{"compound": "monoclinic Ti6N7 (titanium nitride)", "space_group": "Cm", "method": "DFT-r2SCAN", "cell volume per atom [Å³ per atom]": 10.0}
{"compound": "monoclinic AlLiCs2Te2Br2", "space_group": "P2/c", "method": "DFT-HSE06", "calculated minimum direct energy gap [eV]": 3.15, "calculated band gap with SOC [eV]": 2.77}
{"compound": "monoclinic SnMoO2 (tin molybdenum oxide)", "space_group": "C2/m", "system": "(001) slab", "method": "RPBE", "remark": "on the Sn side of (001), next to Sn", "DFT-RPBE CO2 dissociation barrier starting from the gas-phase molecule [eV]": 1.68, "RPBE transition-state energy for CO2 dissociation [eV]": 1.68}
{"compound": "tetragonal CoZn intermetallic", "space_group": "I4_1/amd", "method": "DFT-r2SCAN", "cell volume per atom [Å³ per atom]": 12.1}
{"compound": "(10-14)-oriented rhombohedral AgMg6AlSn8B16O48 surface", "space_group": "R-3", "method": "DFT-r2SCAN", "γ_surf [J m-2]": 0.98}
{"compound": "triclinic Ba2CmMoO6", "space_group": "P-1", "method": "r²SCAN+U", "D_calc [g/cm^3]": 7.67, "energy relative to the most stable decomposition products [meV per atom]": -6}
{"compound": "Sc7As3Se", "space_group": "P4/nmm", "method": "DFT-r2SCAN", "average surface energy of the equilibrium crystal shape [J m-2]": 0.72, "proportion of the equilibrium particle surface occupied by the dominant facet type [%]": 53, "flatness of the Wulff construction": 2.28, "elongation of the equilibrium crystal shape": 1, "equilibrium morphology sphericity": 0.80, "ΔEf (5 nm particle) [eV atom⁻¹]": -1.093}
{"compound": "LiMgTiTaO6", "space_group": "R3", "method": "DFT-r2SCAN", "formation enthalpy [eV atom⁻¹]": -3.07}
{"compound": "monoclinic Er2Rb3SbS6", "space_group": "C2/m", "method": "DFT-HSE06", "remark": "4f levels left out", "calculated minimum direct energy gap [eV]": 3.41, "calculated band gap with SOC [eV]": 3.08}
{"compound": "TaMoAs", "space_group": "P4/nmm", "method": "r²SCAN+rVV10", "cell volume per atom [Å³ per atom]": 16.8}
{"compound": "tetragonal Zn3Co4N5 (zinc cobalt nitride)", "space_group": "I-4m2", "method": "DFT-r2SCAN", "D_calc [g/cm^3]": 6.22, "energy relative to the most stable decomposition products [meV per atom]": 312, "cohesive energy Ec [eV atom⁻¹]": 3.67, "total DOS at the Fermi energy [per eV per atom]": 0.24}
{"compound": "orthorhombic LiAlC (lithium aluminum carbide)", "space_group": "Fddd", "system": "spin-paired calculation", "method": "DFT-r2SCAN", "formation enthalpy [eV atom⁻¹]": -0.19}